BiO$_{2}$Zr$_{2}$ (I4/mmm) by DFT-r2SCAN → net magnetic moment μ 0.00 μB per atom
Ga7RuSi8O28 (P1) by DFT-r2SCAN → crystal density 4.30 g/cm3, crystal binding energy relative to isolated atoms 5.70 eV/atom
CuNiZn$_{2}$ (P4/mmm) by DFT-r2SCAN → rigidity modulus 45 GPa, Young's modulus E 122 GPa
Ga$_{2}$S$_{2}$Si (P$\bar{3}$m1) by DFT-HSE06 → theoretical minimum direct band gap 1.52 eV, theoretical band gap with SOC 1.40 eV
CrB-type IrTh, elements: metals by DFT-r2SCAN (remark: another defect is cheaper) → lowest antisite pair formation energy 6.45 eV
Li$_{2}$S$_{4}$SnZn (I$\bar{4}$), (102)-oriented surface by band alignment in G0W0 (on r²SCAN's bands) → G0W0 ionization potential 7.76 eV, EA (G0W0) 3.81 eV
Pd5Ge2 (C2/c), interstitial C by DFT-r2SCAN → E$_{bind}$ (single C interstitial) -2.22 eV, excess volume of the cell with one added C atom over the pristine cell 8.2 Å³, ΔM$_{tot}$ of the cell on adding one C atom 0.00 μB
BaFeNdO$_{4}$ (Pnma), (101)-oriented surface by r²SCAN+U → surface energy 1.21 J/m2